Computed values

[r²SCAN with semicore states] amorphous-phase InGaZnO4, O atom (bonded to 1 In, 1 Ga and 1 Zn at 1.89 to 2.07 Å), no defects, quench #6 (remark: such values missed their lab check; a learned potential made the glass): C_Q(¹⁷O) = 4.95 MHz